Simulation summary

Calculations on the gas-phase dissociative electron attachment e⁻ + Nb(SiMe3)F4 → NbF4⁻ + SiMe3 with ωB97M-V//ωB97X-D3(BJ) (remark: not checked against measurements) yield a thermochemical threshold energy at 0 K of 0.38 eV.

With CCSD(T)//ωB97X-D3(BJ), we obtain for the gas-phase dissociative ionization e⁻ + TeMePh → TeMe⁺ + Ph + 2 e⁻ (remark: not checked against measurements) a thermochemical threshold energy at 0 K of 11.03 eV.

Calculations on the gas-phase dissociative electron attachment e⁻ + Sc(NH2)(NEtMe)2 → Sc(NEtMe)2⁻ + NH2 with ωB97M-V//ωB97X-D3(BJ) (remark: not checked against measurements) yield a thermochemical threshold energy at 0 K of 3.78 eV.

Calculations on the gas-phase dissociative electron attachment e⁻ + Ta(NtBu)(OH) → Ta(OH) + NtBu⁻ with CCSD(T)//ωB97X-D3(BJ) (remark: not checked against measurements; spin-contaminated) yield a thermochemical threshold energy at 0 K of 5.92 eV.

With r²SCAN-D4//ωB97X-D3(BJ), we obtain for the gas-phase dissociative electron attachment e⁻ + SeH(OSiMe3) → Se(OSiMe3) + H⁻ (remark: not checked against measurements) a thermochemical threshold energy at 0 K of 2.22 eV.

Calculations on the gas-phase ion-pair formation e⁻ + MnCp(CO)(N2) → MnCp(CO)⁻ + N2⁺ + e⁻ with B2GP-PLYP-D3(BJ)//ωB97X-D3(BJ) (remark: not checked against measurements; a ground state's spin is unsure; spin-contaminated) yield a thermochemical threshold energy at 0 K of 15.52 eV.

Calculations on the gas-phase ion-pair formation e⁻ + MnCp(CO)(OH2) → MnCp(OH2)⁻ (as loosely held pieces) + CO⁺ + e⁻ with ωB97M-V//ωB97X-D3(BJ) (remark: not checked against measurements; a ground state's spin is unsure) yield a thermochemical threshold energy at 0 K of 14.07 eV.

Calculations on the gas-phase dissociative ionization e⁻ + LaCl3(PMe3) → LaCl2(PMe3) + Cl⁺ + 2 e⁻ with B2GP-PLYP-D3(BJ)//ωB97X-D3(BJ) (remark: not checked against measurements) yield a thermochemical threshold energy at 0 K of 18.56 eV.

Calculations on the gas-phase dissociative electron attachment e⁻ + InCp3 → InCp2⁻ + Cp with r²SCAN-D4//ωB97X-D3(BJ) (remark: not checked against measurements) yield a thermochemical threshold energy at 0 K of -0.84 eV.

With PBE0-D3(BJ)//ωB97X-D3(BJ), we obtain for the gas-phase dissociative electron attachment e⁻ + SeMe(OtBu) → SeMe⁻ + OtBu (remark: not checked against measurements) a thermochemical threshold energy at 0 K of 0.55 eV.

With PBE0-D3(BJ)//ωB97X-D3(BJ), we obtain for the gas-phase dissociative electron attachment e⁻ + PtMe2(PMe3) → PtMe(PMe3)⁻ + CH3 (remark: not checked against measurements) a thermochemical threshold energy at 0 K of 0.80 eV.

Calculations on the gas-phase dissociative electron attachment e⁻ + Pd(OH)(Me-amd) → Pd(Me-amd)⁻ (rearranged) + OH (Me-amd: N,N'-dimethylacetamidinato) with r²SCAN-D4//ωB97X-D3(BJ) (remark: not checked against measurements) yield a thermochemical threshold energy at 0 K of 1.95 eV.